Relaxed structures from a DFT study of interstitial O at the threading edge (a-type) dislocation in GaN (P63mc)

They can include metastable forms and reference structures, such as a clean host or a free molecule. Learned potentials proposed many of the starting structures, and made any amorphous part.

The defect in the dipole's cell (Ga340N340O, charge +1, net moment 1 μB), relaxed in r2SCAN:
681
Lattice="27.1075 0 -0.0001 1.6682 27.6389 -0.0003 0 0 10.3674" pbc="T T T"
Ga 19.43 0.197 0
Ga 16.033 0.356 0.001
Ga 12.642 0.548 0.001
Ga 9.26 0.706 -0.001
Ga 19.644 11.195 0.001
Ga 22.712 11.156 -0.001
Ga 16.614 11.343 -0.001
Ga 21.188 13.932 0.004
Ga 18.184 14.093 0.003
Ga 15.2 14.302 0
Ga 22.714 16.646 0.005
Ga 19.744 16.819 0.011
Ga 16.778 17.061 0.008
Ga 13.778 17.254 0.003
Ga 18.454 19.8 0.02
Ga 15.421 19.985 0.008
Ga 12.331 20.115 0.002
Ga 17.333 22.645 0.003
Ga 14.078 22.808 0.001
Ga 10.84 22.899 -0.001
Ga 22.768 25.056 0.008
Ga 19.283 25.236 0.002
Ga 26.258 25.253 0
Ga 15.892 25.424 0.003
Ga 12.548 25.58 0
Ga 21.343 19.44 0.142
N 21.16 8.388 1.947
N 24.294 8.408 1.945
N 18.036 8.458 1.947
N 27.407 8.522 1.942
N 14.948 8.607 1.944
N 3.339 8.738 1.934
N 11.937 8.82 1.931
N 6.167 9.146 1.888
N 9.122 9.204 1.881
N 19.65 11.211 1.942
N 22.71 11.17 1.939
N 25.763 11.254 1.935
N 16.622 11.363 1.943
N 1.661 11.46 1.932
N 13.63 11.566 1.937
N 4.593 11.776 1.919
N 10.697 11.84 1.918
N 7.637 11.929 1.913
N 21.192 13.954 1.936
N 24.219 13.978 1.929
N 18.194 14.114 1.942
N 27.208 14.184 1.928
N 15.213 14.326 1.942
N 3.064 14.463 1.928
N 12.235 14.542 1.934
N 6.102 14.631 1.926
N 9.185 14.655 1.928
N 22.705 16.685 1.922
N 19.743 16.843 1.944
N 25.668 16.883 1.916
N 16.782 17.082 1.949
N 1.522 17.175 1.929
N 13.784 17.274 1.943
N 4.56 17.35 1.933
N 7.644 17.421 1.935
N 10.733 17.394 1.939
N 24.097 19.542 1.871
N 27.005 19.878 1.926
N 15.405 19.999 1.95
N 2.952 20.057 1.935
N 12.325 20.123 1.946
N 6.067 20.155 1.94
N 9.202 20.177 1.943
N 20.4 22.532 1.908
N 24.899 22.463 1.928
N 28.203 22.68 1.937
N 4.356 22.826 1.947
N 19.433 0.156 1.97
N 22.783 0.153 1.968
N 16.044 0.313 1.967
N 26.191 0.31 1.962
N 2.497 0.501 1.961
N 12.647 0.515 1.966
N 5.898 0.674 1.967
N 9.26 0.684 1.969
N 17.808 2.931 1.962
N 21.12 2.876 1.961
N 24.438 2.913 1.96
N 0.705 3.052 1.96
N 14.45 3.083 1.962
N 4.124 3.248 1.965
N 11.044 3.285 1.966
N 7.587 3.457 1.979
N 19.512 5.634 1.956
N 22.763 5.618 1.955
N 16.25 5.727 1.957
N 26.036 5.681 1.955
N 2.255 5.834 1.958
N 12.937 5.896 1.96
N 5.673 6.104 1.97
N 9.523 6.171 1.969
N 21.292 19.6 1.997
N 18.412 19.814 1.955
N 17.302 22.633 1.962
N 14.067 22.8 1.957
N 7.602 22.9 1.951
N 10.836 22.891 1.954
N 22.766 24.994 1.986
N 19.296 25.179 1.972
N 26.25 25.205 1.964
N 2.557 25.409 1.957
N 15.895 25.396 1.965
N 5.917 25.564 1.958
N 9.236 25.62 1.961
N 12.549 25.56 1.963
Ga 19.454 2.022 2.592
Ga 22.783 2.017 2.59
Ga 16.094 2.164 2.592
Ga 26.156 2.152 2.59
Ga 2.454 2.338 2.593
Ga 12.703 2.359 2.594
Ga 5.886 2.53 2.596
Ga 9.287 2.544 2.596
Ga 21.133 4.725 2.59
Ga 17.858 4.781 2.59
Ga 24.412 4.76 2.589
Ga 0.627 4.887 2.589
Ga 14.55 4.924 2.589
Ga 4.018 5.081 2.595
Ga 11.165 5.126 2.593
Ga 7.574 5.32 2.632
Ga 19.576 7.478 2.592
Ga 22.734 7.46 2.591
Ga 25.891 7.52 2.59
Ga 16.438 7.569 2.592
Ga 1.907 7.657 2.59
Ga 13.347 7.719 2.591
Ga 4.938 7.868 2.592
Ga 10.348 7.927 2.588
Ga 21.169 10.222 2.592
Ga 24.262 10.241 2.59
Ga 18.09 10.295 2.593
Ga 15.056 10.449 2.591
Ga 27.331 10.358 2.588
Ga 3.235 10.575 2.584
Ga 12.065 10.657 2.585
Ga 6.152 10.941 2.583
Ga 9.149 10.986 2.582
Ga 19.651 13.035 2.594
Ga 22.712 12.99 2.59
Ga 25.77 13.077 2.585
Ga 16.64 13.199 2.593
Ga 1.666 13.295 2.582
Ga 13.654 13.407 2.588
Ga 4.628 13.587 2.584
Ga 10.682 13.646 2.587
Ga 7.65 13.725 2.585
Ga 21.183 15.759 2.593
Ga 24.239 15.783 2.583
Ga 18.194 15.941 2.595
Ga 27.234 16.007 2.58
Ga 15.221 16.164 2.594
Ga 3.092 16.287 2.583
Ga 6.121 16.446 2.586
Ga 12.226 16.364 2.591
Ga 9.183 16.47 2.588
Ga 22.665 18.473 2.58
Ga 19.799 18.668 2.609
Ga 25.654 18.685 2.571
Ga 16.847 18.916 2.602
Ga 1.488 19.003 2.582
Ga 13.827 19.104 2.594
Ga 4.539 19.175 2.584
Ga 7.641 19.245 2.587
Ga 10.749 19.22 2.59
Ga 18.83 21.592 2.597
Ga 26.683 21.681 2.58
Ga 15.626 21.82 2.588
Ga 2.779 21.878 2.58
Ga 6.002 21.983 2.583
Ga 9.216 22.007 2.587
Ga 12.423 21.952 2.589
Ga 20.978 24.25 2.617
Ga 24.588 24.285 2.597
Ga 17.519 24.455 2.591
Ga 28.024 24.502 2.585
Ga 14.175 24.632 2.591
Ga 4.278 24.657 2.585
Ga 7.59 24.736 2.587
Ga 10.876 24.728 2.589
Ga 22.774 26.901 2.594
Ga 19.366 27.042 2.591
Ga 26.195 27.052 2.591
Ga 2.504 27.243 2.589
Ga 15.963 27.234 2.593
Ga 5.899 27.405 2.59
Ga 12.586 27.405 2.592
Ga 9.247 27.466 2.591
Ga 7.661 8.441 2.713
Ga 23.717 21.185 2.702
N 21.134 4.736 4.548
N 17.862 4.793 4.548
N 24.411 4.775 4.547
N 0.622 4.91 4.547
N 14.558 4.942 4.548
N 19.579 7.476 4.539
N 22.733 7.46 4.538
N 25.884 7.52 4.535
N 1.891 7.649 4.529
N 16.449 7.562 4.536
N 13.371 7.705 4.529
N 4.909 7.845 4.52
N 10.39 7.897 4.516
N 7.67 8.146 4.508
N 21.168 10.213 4.534
N 24.266 10.231 4.531
N 18.086 10.281 4.535
N 27.34 10.342 4.527
N 15.053 10.429 4.533
N 3.247 10.556 4.523
N 12.061 10.638 4.524
N 6.172 10.896 4.502
N 9.139 10.946 4.498
N 19.641 13.016 4.532
N 22.717 12.976 4.528
N 25.788 13.058 4.522
N 16.627 13.178 4.534
N 1.686 13.275 4.522
N 13.642 13.386 4.531
N 4.648 13.562 4.516
N 10.671 13.624 4.518
N 7.654 13.704 4.513
N 21.179 15.732 4.525
N 24.263 15.755 4.512
N 18.18 15.916 4.535
N 27.249 15.991 4.517
N 15.216 16.147 4.537
N 3.107 16.269 4.522
N 12.219 16.348 4.531
N 6.128 16.433 4.523
N 9.181 16.457 4.525
N 22.721 18.4 4.488
N 19.779 18.617 4.54
N 25.648 18.68 4.495
N 16.869 18.908 4.547
N 1.482 18.991 4.523
N 13.835 19.093 4.541
N 4.538 19.167 4.529
N 7.641 19.24 4.532
N 10.751 19.212 4.536
N 23.506 21.271 4.544
N 26.637 21.692 4.538
N 2.764 21.884 4.539
N 5.998 21.99 4.541
N 9.218 22.012 4.544
N 12.433 21.955 4.548
N 4.274 24.677 4.548
N 7.59 24.752 4.549
N 19.454 2.039 4.556
N 22.785 2.036 4.555
N 16.095 2.19 4.554
N 26.156 2.182 4.552
N 2.454 2.371 4.555
N 12.705 2.386 4.558
N 5.888 2.553 4.565
N 9.287 2.564 4.566
N 4.014 5.109 4.557
N 11.172 5.149 4.557
N 7.581 5.329 4.59
N 18.898 21.611 4.559
N 15.653 21.822 4.553
N 20.976 24.251 4.57
N 24.583 24.303 4.562
N 17.536 24.479 4.561
N 28.014 24.523 4.55
N 14.182 24.648 4.555
N 10.879 24.742 4.552
N 22.773 26.91 4.567
N 19.367 27.073 4.556
N 26.195 27.081 4.556
N 2.503 27.274 4.552
N 15.966 27.262 4.558
N 5.9 27.431 4.555
N 12.587 27.427 4.558
N 9.249 27.487 4.557
Ga 19.433 0.195 5.187
Ga 22.791 0.191 5.183
Ga 16.029 0.361 5.188
Ga 26.199 0.351 5.183
Ga 2.503 0.538 5.182
Ga 12.64 0.549 5.185
Ga 5.901 0.698 5.182
Ga 9.259 0.707 5.183
Ga 21.122 2.901 5.181
Ga 24.443 2.943 5.18
Ga 17.806 2.96 5.182
Ga 0.709 3.086 5.18
Ga 14.446 3.117 5.181
Ga 4.127 3.285 5.18
Ga 11.042 3.321 5.18
Ga 7.588 3.469 5.182
Ga 19.514 5.645 5.179
Ga 22.763 5.63 5.178
Ga 16.253 5.738 5.176
Ga 26.034 5.696 5.176
Ga 2.251 5.849 5.172
Ga 12.942 5.908 5.17
Ga 5.676 6.129 5.168
Ga 9.516 6.207 5.165
Ga 18.036 8.448 5.182
Ga 21.16 8.383 5.181
Ga 24.294 8.402 5.18
Ga 27.407 8.511 5.179
Ga 14.954 8.59 5.18
Ga 3.336 8.718 5.178
Ga 11.948 8.798 5.176
Ga 6.206 9.09 5.159
Ga 9.099 9.149 5.153
Ga 19.643 11.192 5.185
Ga 22.713 11.153 5.183
Ga 25.775 11.233 5.179
Ga 16.612 11.34 5.184
Ga 1.676 11.438 5.175
Ga 13.622 11.543 5.179
Ga 4.619 11.745 5.171
Ga 10.681 11.811 5.172
Ga 7.643 11.904 5.169
Ga 21.187 13.923 5.188
Ga 24.235 13.946 5.181
Ga 18.179 14.084 5.19
Ga 27.23 14.159 5.174
Ga 15.198 14.301 5.184
Ga 3.089 14.437 5.174
Ga 12.219 14.518 5.18
Ga 6.115 14.613 5.175
Ga 9.182 14.638 5.176
Ga 22.722 16.62 5.184
Ga 19.729 16.783 5.206
Ga 25.685 16.862 5.171
Ga 16.773 17.059 5.193
Ga 1.541 17.15 5.173
Ga 4.572 17.334 5.177
Ga 13.775 17.253 5.187
Ga 7.648 17.409 5.179
Ga 10.729 17.379 5.182
Ga 24.083 19.537 5.153
Ga 18.443 19.791 5.221
Ga 27 19.861 5.166
Ga 2.952 20.048 5.176
Ga 15.416 19.983 5.196
Ga 12.329 20.115 5.187
Ga 6.068 20.152 5.179
Ga 9.204 20.173 5.182
Ga 24.879 22.463 5.162
Ga 17.306 22.65 5.204
Ga 28.197 22.691 5.175
Ga 4.357 22.839 5.178
Ga 14.073 22.808 5.189
Ga 7.604 22.911 5.18
Ga 10.839 22.9 5.183
Ga 22.787 25.044 5.202
Ga 26.261 25.246 5.185
Ga 19.26 25.259 5.203
Ga 2.562 25.442 5.181
Ga 15.886 25.427 5.19
Ga 5.921 25.588 5.181
Ga 9.238 25.639 5.183
Ga 12.547 25.581 5.185
Ga 21.325 19.287 5.332
Ga 20.416 22.568 5.321
N 26.189 0.307 7.146
N 2.496 0.499 7.146
N 12.645 0.517 7.149
N 17.808 2.935 7.146
N 21.121 2.878 7.144
N 24.439 2.914 7.144
N 0.705 3.05 7.144
N 14.447 3.088 7.146
N 4.124 3.247 7.148
N 11.043 3.287 7.15
N 19.512 5.636 7.139
N 22.763 5.618 7.138
N 16.249 5.729 7.141
N 26.036 5.681 7.139
N 2.255 5.833 7.142
N 12.936 5.898 7.143
N 21.16 8.388 7.131
N 24.295 8.407 7.128
N 18.036 8.459 7.131
N 27.408 8.521 7.125
N 14.949 8.609 7.128
N 3.34 8.737 7.118
N 11.937 8.822 7.115
N 6.167 9.146 7.072
N 9.123 9.204 7.065
N 19.65 11.211 7.126
N 22.711 11.169 7.123
N 25.765 11.25 7.119
N 16.624 11.367 7.127
N 1.662 11.459 7.116
N 13.631 11.568 7.121
N 4.593 11.775 7.102
N 10.697 11.841 7.102
N 7.638 11.929 7.096
N 21.193 13.95 7.119
N 24.223 13.968 7.112
N 18.2 14.124 7.128
N 27.21 14.181 7.112
N 15.216 14.33 7.126
N 3.065 14.463 7.112
N 12.236 14.543 7.117
N 6.103 14.632 7.11
N 9.186 14.656 7.112
N 22.714 16.655 7.101
N 19.763 16.866 7.135
N 25.673 16.878 7.103
N 16.792 17.09 7.133
N 1.524 17.175 7.114
N 13.79 17.275 7.127
N 4.561 17.35 7.116
N 7.646 17.421 7.119
N 10.736 17.394 7.123
N 24.113 19.511 7.068
N 21.39 19.624 7.142
N 18.451 19.83 7.144
N 27.01 19.879 7.105
N 15.422 20 7.136
N 2.955 20.057 7.117
N 12.332 20.122 7.131
N 6.068 20.155 7.123
N 9.205 20.177 7.127
N 24.843 22.439 7.128
N 28.179 22.672 7.133
N 4.35 22.824 7.133
N 14.076 22.798 7.143
N 7.602 22.9 7.135
N 10.839 22.89 7.138
N 2.553 25.405 7.141
N 15.894 25.398 7.15
N 5.916 25.562 7.142
N 9.236 25.619 7.145
N 12.549 25.56 7.147
N 19.432 0.165 7.155
N 22.783 0.157 7.152
N 16.036 0.328 7.15
N 5.898 0.673 7.151
N 9.259 0.684 7.153
N 7.587 3.457 7.163
N 5.673 6.104 7.154
N 9.523 6.172 7.153
N 20.581 22.465 7.156
N 17.328 22.633 7.151
N 22.768 25.008 7.169
N 19.281 25.22 7.159
N 26.242 25.196 7.151
Ga 23.457 21.182 7.645
Ga 25.668 18.687 7.749
Ga 26.627 21.671 7.749
Ga 19.454 2.026 7.775
Ga 22.783 2.018 7.773
Ga 16.091 2.171 7.776
Ga 26.155 2.151 7.774
Ga 2.454 2.337 7.776
Ga 12.703 2.36 7.778
Ga 5.886 2.53 7.78
Ga 9.287 2.544 7.78
Ga 21.133 4.726 7.773
Ga 17.858 4.783 7.773
Ga 24.413 4.76 7.772
Ga 0.627 4.887 7.773
Ga 14.548 4.927 7.773
Ga 4.018 5.081 7.779
Ga 11.164 5.127 7.777
Ga 7.573 5.32 7.816
Ga 19.576 7.479 7.775
Ga 22.734 7.46 7.774
Ga 25.891 7.52 7.773
Ga 16.438 7.57 7.775
Ga 1.907 7.656 7.774
Ga 13.347 7.721 7.775
Ga 4.938 7.868 7.775
Ga 10.349 7.928 7.772
Ga 21.169 10.222 7.776
Ga 24.262 10.24 7.774
Ga 18.09 10.296 7.778
Ga 27.332 10.356 7.772
Ga 15.058 10.452 7.775
Ga 3.235 10.574 7.768
Ga 12.066 10.659 7.768
Ga 6.153 10.941 7.767
Ga 9.15 10.986 7.765
Ga 19.651 13.034 7.779
Ga 22.713 12.987 7.774
Ga 25.774 13.072 7.77
Ga 16.644 13.206 7.777
Ga 1.668 13.293 7.765
Ga 13.657 13.409 7.772
Ga 4.629 13.587 7.768
Ga 10.683 13.647 7.77
Ga 7.651 13.725 7.768
Ga 21.186 15.753 7.782
Ga 24.251 15.77 7.769
Ga 18.207 15.957 7.783
Ga 27.238 16.005 7.761
Ga 15.23 16.17 7.777
Ga 3.094 16.287 7.766
Ga 6.122 16.447 7.769
Ga 12.23 16.366 7.774
Ga 9.185 16.471 7.771
Ga 22.707 18.426 7.771
Ga 19.851 18.709 7.798
Ga 16.876 18.928 7.786
Ga 1.489 19.006 7.763
Ga 13.839 19.107 7.778
Ga 4.54 19.176 7.768
Ga 7.643 19.246 7.77
Ga 10.754 19.22 7.773
Ga 18.921 21.628 7.768
Ga 15.648 21.824 7.776
Ga 2.766 21.876 7.762
Ga 5.999 21.983 7.767
Ga 9.218 22.007 7.771
Ga 12.429 21.952 7.773
Ga 20.956 24.235 7.769
Ga 24.568 24.271 7.771
Ga 17.528 24.462 7.775
Ga 28.015 24.497 7.767
Ga 14.178 24.632 7.775
Ga 4.275 24.655 7.769
Ga 7.589 24.735 7.771
Ga 10.877 24.727 7.773
Ga 22.771 26.902 7.775
Ga 26.19 27.047 7.771
Ga 19.359 27.055 7.778
Ga 2.502 27.24 7.773
Ga 15.963 27.237 7.777
Ga 5.898 27.404 7.773
Ga 12.586 27.405 7.776
Ga 9.247 27.466 7.775
Ga 7.662 8.441 7.897
N 23.446 21.275 9.6
N 19.454 2.041 9.74
N 22.785 2.038 9.739
N 16.095 2.189 9.739
N 26.156 2.182 9.735
N 2.454 2.37 9.739
N 12.705 2.386 9.742
N 5.887 2.553 9.749
N 9.287 2.564 9.75
N 21.134 4.737 9.732
N 17.862 4.794 9.732
N 24.411 4.776 9.73
N 0.622 4.91 9.731
N 14.558 4.941 9.733
N 4.014 5.109 9.74
N 11.172 5.149 9.741
N 19.579 7.476 9.723
N 22.733 7.461 9.722
N 25.884 7.52 9.718
N 1.891 7.65 9.713
N 16.449 7.563 9.72
N 13.372 7.705 9.713
N 4.909 7.845 9.704
N 10.39 7.897 9.7
N 7.67 8.146 9.691
N 21.168 10.214 9.718
N 24.265 10.233 9.715
N 18.087 10.283 9.719
N 27.339 10.343 9.711
N 15.054 10.431 9.716
N 3.247 10.556 9.707
N 12.061 10.638 9.708
N 6.172 10.896 9.686
N 9.139 10.946 9.681
N 19.644 13.02 9.716
N 22.715 12.979 9.712
N 25.786 13.061 9.707
N 16.631 13.182 9.717
N 1.687 13.275 9.706
N 13.644 13.387 9.714
N 4.648 13.563 9.7
N 10.671 13.625 9.702
N 7.654 13.704 9.696
N 21.183 15.741 9.711
N 24.255 15.763 9.699
N 18.193 15.929 9.72
N 27.251 15.991 9.7
N 15.22 16.148 9.721
N 3.107 16.269 9.705
N 12.221 16.349 9.714
N 6.128 16.433 9.706
N 9.182 16.457 9.709
N 22.71 18.424 9.688
N 19.818 18.651 9.721
N 25.663 18.678 9.678
N 16.877 18.909 9.729
N 1.482 18.994 9.706
N 13.839 19.094 9.724
N 4.537 19.168 9.713
N 7.641 19.24 9.716
N 10.752 19.213 9.72
N 18.911 21.619 9.736
N 26.583 21.681 9.717
N 15.661 21.824 9.738
N 2.749 21.882 9.722
N 5.993 21.989 9.725
N 9.218 22.012 9.727
N 12.435 21.955 9.731
N 20.978 24.272 9.745
N 24.566 24.305 9.746
N 17.541 24.48 9.746
N 28.005 24.52 9.733
N 14.185 24.649 9.74
N 4.271 24.676 9.732
N 10.879 24.742 9.735
N 7.589 24.752 9.733
N 19.367 27.07 9.747
N 26.192 27.082 9.738
N 2.501 27.272 9.736
N 15.967 27.261 9.742
N 5.9 27.43 9.739
N 12.587 27.427 9.742
N 9.248 27.486 9.74
N 7.581 5.329 9.773
N 22.773 26.92 9.751
O 22.096 21.27 10.211
Ga 9.517 6.206 10.348
Ga 6.206 9.09 10.342
Ga 9.1 9.149 10.337
Ga 24.107 19.5 10.33
Ga 28.18 22.689 10.349
Ga 22.79 0.195 10.366
Ga 26.199 0.352 10.366
Ga 2.502 0.537 10.366
Ga 5.9 0.698 10.366
Ga 21.122 2.901 10.364
Ga 24.443 2.943 10.363
Ga 17.805 2.96 10.364
Ga 0.708 3.086 10.363
Ga 14.447 3.115 10.364
Ga 4.127 3.284 10.364
Ga 11.042 3.321 10.363
Ga 7.588 3.469 10.365
Ga 19.513 5.646 10.362
Ga 22.763 5.631 10.362
Ga 16.253 5.739 10.36
Ga 26.034 5.697 10.359
Ga 2.251 5.849 10.355
Ga 12.942 5.908 10.353
Ga 5.676 6.129 10.352
Ga 18.036 8.45 10.365
Ga 21.16 8.384 10.365
Ga 24.294 8.403 10.364
Ga 27.407 8.511 10.363
Ga 14.954 8.592 10.364
Ga 3.336 8.718 10.361
Ga 11.948 8.798 10.36
Ga 25.774 11.235 10.363
Ga 1.676 11.438 10.359
Ga 13.623 11.543 10.362
Ga 4.619 11.746 10.354
Ga 10.681 11.811 10.356
Ga 7.643 11.904 10.353
Ga 24.232 13.952 10.365
Ga 27.23 14.158 10.358
Ga 3.089 14.437 10.358
Ga 12.22 14.519 10.364
Ga 6.116 14.613 10.358
Ga 9.182 14.638 10.36
Ga 25.686 16.853 10.354
Ga 1.541 17.15 10.357
Ga 4.573 17.334 10.361
Ga 7.649 17.41 10.362
Ga 10.73 17.38 10.366
Ga 27.005 19.859 10.359
Ga 2.953 20.048 10.361
Ga 6.068 20.152 10.363
Ga 9.204 20.173 10.365
Ga 20.563 22.488 10.351
Ga 24.884 22.493 10.35
Ga 4.35 22.839 10.36
Ga 7.602 22.911 10.363
Ga 2.56 25.44 10.364
Ga 5.92 25.587 10.364
Ga 9.238 25.638 10.366
